Within r2SCAN+SOC, Ta4MgC2As in P-6m2 is found to have a formation enthalpy of -0.52 eV per atom. MnFeNi6 in No. 123 was studied in MACE-MPA-0 (machine-learned potential), where its modulus of rigidity (Hill average) equals 102.1 GPa, its E_Hill equals 261.8 GPa, its elastic stiffness constant C11 equals 292.8 GPa, its elastic stiffness constant C12 equals 151.2 GPa, its elastic stiffness constant C13 equals 152.9 GPa and its elastic stiffness constant C33 equals 298.8 GPa. TiNb6 in No. 139 was studied in GFN1-xTB (tight binding), where its mean atomic volume equals 18.4 Å³/atom. CsKS in Pnma (on the lattice of RbKS) was studied in DFT-PBEsol (remark: doubtful), where its harmonic average of the effective mass of holes over crystal directions equals 1.364 m₀. Nb2V2Cr6CoNi in No. 10 was studied in DFT-r2SCAN, where its mean distance between the vanadium site and the 16 closest atoms equals 2.803 Å. Within DFT-r2SCAN, ZrTiIr6 in Fm-3m is found to have a cell parameter a of 7.821 Å, a ρ of 17.94 g/cm³, a nearest-neighbor distance averaged over all atoms of 2.765 Å, a shortest Ir–neighbor distance in the first coordination shell of 2.765 Å and a longest center-to-vertex distance in the Ir coordination polyhedron of 2.765 Å. Sn3Ge2Si7 in No. 156 (-2% biaxial strain in the (11-20) plane) was studied in DFT-r2SCAN, where its mean atomic volume equals 23.3 Å³/atom. Within revTPSS, hafnium oxide (HfO2) in No. 62 is found to have an average electron effective mass of 0.66 m₀. Within TM, Hf2Zr6ON in Fm-3m (-0.5% uniaxial strain along [110]) is found to have a D(E) averaged from about 0.2 eV below to about 0.2 eV above E_F of 0.798 states/eV per atom. B4SbAsP2 in No. 6 (+3% shear strain between [010] and [001]) was studied in evGW0@r2SCAN, where its calculated minimum direct energy gap equals 1.326 eV. Within DFT-r2SCAN, YRu2Li3 in No. 191 is found to have a net magnetization of 0.19 μB per atom. Within PET-MAD-S 1.6 (machine-learned potential), NaTiSe4 in P21/c (+1% biaxial strain in the (010) plane) is found to have an energy difference ΔE with respect to the unstrained lattice of 0.808 meV per atom and an average of the two in-plane principal stresses (tension taken as positive) of 0.537 GPa.